Within hybrid DFT (HSE06), In_i point defect near the interface of a-Al$_{2}$O$_{3}$ on a-InGa$_{3}$Zn$_{2}$O$_{8}$ (5.7 Å into the amorphous InGa3Zn2O8 from interface 2, bonded to 6 O at charge +3, bonded to 1 In + 3 O at charge +1) (remark: one site in one model; a metastable level; the glass itself may hold the carrier; this method missed its lab check; includes rebonding) is found to have a vertical trap level E$_{T}$ − E$_{V}$(a-InGa$_{3}$Zn$_{2}$O$_{8}$) for charge +1 → +2 of 1.35 eV, a relaxation energy after the vertical transition from charge +1 to +2 of 1.11 eV and a configuration coordinate displacement ΔQ for the +2/+1 transition of 8.8 amu^½ Å.